formula	symmetry	functional	DOS at EF [per eV per atom]
BaAgAmSe3	Cmcm	r2SCAN+rVV10	0.54
La4Ni3Sn8	Pmm2	r2SCAN	0.45
LiNbO3-type LiReO3	-	r2SCAN	0.42
BaPt2Cu3	P6/mmm	r2SCAN	0.26
MnPd12Bi3	P4/mmm	r2SCAN	0.25
Ba2Pt5Ag5	Pmmm	r2SCAN	0.30
WCo	R-3m	r2SCAN	0.75
La2ZnIn3	Cm	r2SCAN	0.34